Simulation summary

Ba2LuMgH3O3 (#160); HSEsol; E_f: -1.98 eV atom⁻¹
PaOBr3 (#12); r2SCAN+rVV10; E_f: -2.27 eV atom⁻¹
La2Ga2Sb (R-3m); r2SCAN meta-GGA; E_f: -1.06 eV atom⁻¹
Zr3Fe5Co3Al (#160); r2SCAN meta-GGA; E_f: -0.22 eV atom⁻¹
AgHgVO4 (C2/c); HSEsol; E_f: -1.36 eV atom⁻¹
Pb8Zr7TcO24 (#146); HSEsol; E_f: -2.45 eV atom⁻¹
TaW2Mo (P1); r2SCAN meta-GGA; E_f: -0.12 eV atom⁻¹
Lu2O2Te (#62); r2SCAN meta-GGA; E_f: -3.18 eV atom⁻¹
CuCrO4 (#2); r2SCAN+U+rVV10; E_f: -1.31 eV atom⁻¹
BaSrZr2O6 (#26); r2SCAN meta-GGA; E_f: -3.58 eV atom⁻¹
LiCrTiO4 (#91); r2SCAN+U; E_f: -2.80 eV atom⁻¹
Ba2PdPt (#11); r2SCAN meta-GGA; E_f: -0.72 eV atom⁻¹
Ti3Si (P63/mmc); r2SCAN meta-GGA; E_f: -0.47 eV atom⁻¹
AgAsO3 (#216); r2SCAN meta-GGA; E_f: -0.92 eV atom⁻¹
GaThSe3 (R-3); r2SCAN+D4; E_f: -1.30 eV atom⁻¹
Sn2Sb (#166); rev-vdW-DF2; E_f: 0.03 eV atom⁻¹
Mn5Rh4Au4Si (Cmmm); r2SCAN meta-GGA; E_f: -0.47 eV atom⁻¹
Ni(NO3)2 (I41/a); r2SCAN+U; E_f: -0.55 eV atom⁻¹; vs experiment: Ni(NO3)2 (phase not stated): formation enthalpy -99.2 kcal/mol (298 K)
PtZr4C2Cl3 (R-3m); r2SCAN meta-GGA; E_f: -1.39 eV atom⁻¹
FeAl6 (#63); r2SCAN meta-GGA; E_f: -0.13 eV atom⁻¹
Dy5Sc3Ir2In2 (#216); DFT (PBEsol); E_f: -0.56 eV atom⁻¹
Cs4Au3 (#166); vdW-DF-cx; E_f: -0.18 eV atom⁻¹
Hf2TaWC4 (#194); r2SCAN meta-GGA; E_f: -0.76 eV atom⁻¹
CaTa2O5(OH)2 (#38); r2SCAN+rVV10; E_f: -2.69 eV atom⁻¹